At the DFT (LDA) level, a sheet of monoclinic CdSnCl4 in C2/m (N = 2 layers) shows an ionization potential of 7.0 eV.
At the DFT (PBEsol) level, Al5InP3As3 in Cm shows a ΔEf of -0.4 eV per atom.
Measurements on ZrO2 (tetragonal, P42/nmc) find a smallest direct gap of 5.87 eV (film, nanostructure, 5 nm layers in Al2O3 nanolaminate, Al2O3 absorption subtracted, optical transmission and reflection). At the hybrid DFT (HSE06) level, tetragonal ZrO2(100) surface in P4_2/nmc (t_film = 7.2 Å) shows a theoretical direct gap Eg,dir of 5.135 eV.
According to DFT (PBE), rhombohedral FeNi(11-20) surface in R-3m (t_film = 8.8 Å) has a total magnetic moment per atom of 1.7 Bohr magnetons per atom.
Experiment gives ZnRh2O4 (Fd-3m) a band gap of 2.2 eV (spinel, approximate value). According to DFT (PBE), ZnRh2O4 spinel has a theoretical band gap of 0.9 eV.
According to DFT (PBEsol), tetragonal YSc4N5(001) surface in I4/m (t_film = 4.6 Å) has an ionization potential of 3.2 eV.
At the rev-vdW-DF2 level, a sheet of GeSb2Te4 in R3m (1 layer) shows a ΔEf of -0.1 eV per atom.
According to DFT (LDA), rhombohedral PbCdSSe(11-20) surface in R3m (t_film = 4.0 Å) has a theoretical direct gap Eg,dir of 2.052 eV.
At the DFT (PBE) level, orthorhombic InAlSbAs in Pmn2_1 shows a D(E) averaged from about 0.4 eV below to about 0.4 eV above EF of 0.027 states/eV per atom.
According to DFT (r2SCAN), tetragonal LaFeSi in P4/nmm has a ΔEf of -0.4 eV per atom.
According to DFT (PBEsol), a neutral native Mg interstitial in face-centered cubic Mg (27-atom host supercell) has a D(E) averaged from about 0.4 eV below to about 0.4 eV above EF of 0.418 states/eV per atom.
At the DFT (r2SCAN) level, hexagonal ordered Si0.5Sn0.5(0001) surface in P-6m2 (H-terminated 7.0 Å slab) shows a film thickness t between the outermost non-hydrogen atom centers of 4.090 Å and a shortest distance between non-H atoms of 2.367 Å.
According to SCAN, trigonal YAl2Ge2 in P-3m1 has a D(E) averaged from about 0.4 eV below to about 0.4 eV above EF of 0.293 states/eV per atom.
According to SevenNet-0 (machine-learned potential), trigonal AgGaO2 in P3m1 has a VRH shear modulus G of 14.46 GPa, a modulus of elasticity (Hill average) of 41.24 GPa, an elastic constant C11 of 110.3 GPa, an elastic constant C12 of 77.57 GPa, an elastic constant C13 of 73.72 GPa and an elastic constant C33 of 188.8 GPa.
At the MACE-MPA-0 (machine-learned potential) level, tetragonal CoNiAl2(110) surface in P4/mmm (t_film = 8.2 Å) shows a γ_surf of 1.8 J/m2.
At the DFT (PBE) level, K2AgAuO4 in P-1 shows a volume of 16 Å³/atom.
According to r2SCAN+rVV10, neutral antisite Te on the Se sublattice (site 1 of 4) in trigonal TaW3Se4Te4 in P3m1 (36-atom host supercell) has a mean outward displacement of first-shell atoms from the defect site of 0.108 Å and a largest displacement of a host atom of 0.108 Å.
According to DFT (PBEsol), neutral antisite In on the Ag sublattice (site 2 of 2) in tetragonal Ag2InGaSe4 in I-4 (32-atom host supercell) has a mean outward displacement of first-shell atoms from the defect site of 0.085 Å and a largest displacement of a host atom of 0.121 Å.
At the DFT (PBE) level, rhombohedral LiBiO3(11-20) surface in R-3c (t_film = 5.5 Å) shows an electron affinity of 6.5 eV.
According to LAK, tetragonal MgPbO2(100) surface in P4/nmm (t_film = 6.0 Å) has an electron affinity of 2.9 eV.
At the PET-OMat-S+D3(BJ) (machine-learned potential) level, a neutral vacant Mo site in trigonal WMoSe2Te2 in P3m1 (24 atoms per supercell, pure elements as reference) shows a ΔEf of 3.6 eV.
At the DFT (PBEsol) level, Cd at the Ag position (site 1 of 3) in monoclinic Ag3Cu3Sn2 in Pm (16.7% Cd doping) shows a D(E) averaged from about 0.4 eV below to about 0.4 eV above EF of 0.248 states/eV per atom.
At the AM05 level, tetragonal LiBi(110) surface in P4/mmm (t_film = 4.7 Å) shows an electron work function of 3.1 eV.
According to PET-OMat-S (machine-learned potential), a neutral vacant Ni site in rhombohedral CoNiCu4 in R-3m (24 atoms per supercell, pure elements as reference) has a ΔEf of 0.1 eV.